Simulation summary

| Crystal | Symmetry | Theory | Result |
|---|---|---|---|
| cubic Lu2Ni21B6 | #225 | r2SCAN meta-GGA | magnetic moment 0.04 μB/atom |
| RbLi2(IO3)3 | P21/c | HSE06 hybrid DFT | calculated least direct gap 5.32 eV; calculated band gap with spin-orbit coupling 5.22 eV; calculated least direct gap with spin-orbit coupling 5.28 eV |